Crystal  Case  Functional  Remark  Result
gaseous WCl5(NH2Me)  -  PBE0-D3(BJ)  -  r_min(W–Cl), centre to ligand 2.260 Å; longest W–Cl distance from central atom to ligand 2.319 Å; central-atom-to-ligand W-N distance 2.267 Å; intrinsic atomic orbital charge on the central W 1.28 e; q_Bader(W), central atom 2.38 e
gaseous WCl4(OH)2  -  PBE0-D3(BJ)  -  r_min(W–Cl), centre to ligand 2.274 Å; longest W–Cl distance from central atom to ligand 2.386 Å; central-atom-to-ligand W-O distance 1.841 Å; intrinsic atomic orbital charge on the central W 1.64 e; q_Bader(W), central atom 2.86 e
gaseous WCl5(SMe2)  -  PBE0-D3(BJ)  -  r_min(W–Cl), centre to ligand 2.263 Å; longest W–Cl distance from central atom to ligand 2.324 Å; central-atom-to-ligand W-S distance 2.607 Å; intrinsic atomic orbital charge on the central W 1.20 e; q_Bader(W), central atom 2.31 e
gaseous WCl5(NH2)  name: amidopentachlorotungsten  ωB97X-D3(BJ)  -  shortest center-to-ligand W-Cl distance 2.277 Å; longest W–Cl distance from the central atom to a ligand 2.305 Å; W–N separation 1.935 Å; smallest Cl–W–Cl valence angle 85 degrees; maximum bond angle θ(Cl-W-Cl) 169 degrees; θ_min(Cl–W–N) 83 degrees
gaseous WCl5(OH2)⁺  singlet, cation of: aquapentachlorotungsten  ωB97X-D3(BJ)  a structure keeps a stray imaginary mode  shortest center-to-ligand W-Cl distance 2.170 Å; longest W–Cl distance from the central atom to a ligand 2.241 Å; W–O separation 2.260 Å; smallest Cl–W–Cl valence angle 89 degrees; maximum bond angle θ(Cl-W-Cl) 169 degrees; θ_min(Cl–W–O) 79 degrees
gaseous WCl5(OEt)  name: pentachloro(ethoxo)tungsten  ωB97X-D3(BJ)  -  shortest center-to-ligand W-Cl distance 2.289 Å; longest W–Cl distance from the central atom to a ligand 2.316 Å; W–O separation 1.803 Å; smallest Cl–W–Cl valence angle 87 degrees; maximum bond angle θ(Cl-W-Cl) 178 degrees; θ_min(Cl–W–O) 86 degrees
gaseous WCl5(PMe3)⁻  triplet, anion of: pentachloro(trimethylphosphine)tungsten  ωB97X-D3(BJ)  -  shortest center-to-ligand W-Cl distance 2.373 Å; longest W–Cl distance from the central atom to a ligand 2.389 Å; W–P separation 2.482 Å; smallest Cl–W–Cl valence angle 89 degrees; maximum bond angle θ(Cl-W-Cl) 174 degrees; θ_min(Cl–W–P) 84 degrees
gaseous WCl5(OSiMe3)  -  PBE0-D3(BJ)  -  r_min(W–Cl), centre to ligand 2.290 Å; longest W–Cl distance from central atom to ligand 2.320 Å; central-atom-to-ligand W-O distance 1.802 Å; intrinsic atomic orbital charge on the central W 1.50 e; q_Bader(W), central atom 2.76 e
gaseous WCl3(NMe2)3  -  PBE0-D3(BJ)  -  r_min(W–Cl), centre to ligand 2.359 Å; longest W–Cl distance from central atom to ligand 2.390 Å; r_min(W–N), centre to ligand 1.947 Å; longest W–N distance from central atom to ligand 1.968 Å; intrinsic atomic orbital charge on the central W 1.47 e; q_Bader(W), central atom 2.62 e
gaseous WCl3Br2  name: dibromotrichlorotungsten  ωB97X-D3(BJ)  -  shortest center-to-ligand W-Cl distance 2.216 Å; longest W–Cl distance from the central atom to a ligand 2.295 Å; tungsten–bromine distance (centre to ligand) 2.381 Å; Br–W–Br angle 118 degrees; θ_min(Br–W–Cl) 89 degrees; widest angle at tungsten between W–Br and W–Cl bonds 121 degrees
gaseous WCl5(SH)  name: pentachloro(sulfanyl)tungsten  ωB97X-D3(BJ)  -  shortest center-to-ligand W-Cl distance 2.266 Å; longest W–Cl distance from the central atom to a ligand 2.302 Å; W–S separation 2.342 Å; smallest Cl–W–Cl valence angle 85 degrees; maximum bond angle θ(Cl-W-Cl) 168 degrees; θ_min(Cl–W–S) 78 degrees
gaseous WCl5(AsH3)⁺  singlet, cation of: (arsine)pentachlorotungsten  ωB97X-D3(BJ)  -  shortest center-to-ligand W-Cl distance 2.203 Å; longest W–Cl distance from the central atom to a ligand 2.251 Å; W–As separation 2.668 Å; θ_min(As–W–Cl) 79 degrees; widest angle at tungsten between W–As and W–Cl bonds 177 degrees; smallest Cl–W–Cl valence angle 89 degrees
gaseous [WCl5]2  -  PBE0-D3(BJ)  a ground state's spin is unsure  r_min(W–Cl), centre to ligand 2.256 Å; longest W–Cl distance from central atom to ligand 2.515 Å; intrinsic atomic orbital charge on the central W 1.22 e; q_Bader(W), central atom 2.34 e; M···M distance (M = central atom) 3.800 Å